r²SCAN predicts that SnSe:Na (N_Na = 10^19.63 cm⁻³, T_growth = 700 °C, anion share = 1) has a log10 of the holes per cm³ of 20.42, a log10 of the compensating charge per cm³ of 15.82, a log10 of the solubility per cm³ of 20.67 and a supersaturation of -0.302 eV.
r²SCAN gives Na2Ba3Sc2O5Se2 (I4/mmm) a calculated least direct gap of 3.71 eV.
r²SCAN predicts that CaMg2As2 (P-3m1) has a density of 3.40 g/cm³. Experiment gives CaMg2As2 (P-3m1) a density of 3.4 g/cm³ (Al2CaSi2 type, X-ray density).
r²SCAN gives the bismuth rhodium telluride BiRh2Te2 (P6_3/mmc, #194) a density of 9.44 g/cm³, an energy above competing phases of 80 meV/atom, a cohesive energy of 3.86 eV/atom and a states at Fermi level of 0.42 per eV per atom.
RPBE against the same mixture gives SmPt2B2C (I4/mmm, #139) (compare: mixture) an energy in RPBE above the mixture of its competing phases of 56 meV per atom.
PBEsol predicts that the titanium niobium tin silicide TiNb4Sn2Si (I4/mcm, #140) has a volume of 17.5 Å³/atom.
r²SCAN predicts that Mo5N6 (P63/mcm) has a volume of 10.4 Å³/atom.
PET-MAD corrected by r²SCAN, by classical dynamics gives Cs2Ag2GeS4 (Pccm, #49) (element: Ag, temperature: 600, vacancies: 0) a log tracer diffusion coefficient of Ag (or its upper limit) at 600 K in the perfect crystal of -5.59 log₁₀ of cm²/s, a log10 of Ag's ionic conductivity (or its upper limit) at 600 K in the perfect crystal, in dynamics under a potential corrected by DFT of -0.90 S/cm and an activation energy of Ag's diffusion in the perfect crystal, in dynamics under a potential corrected by DFT of -0.03 eV.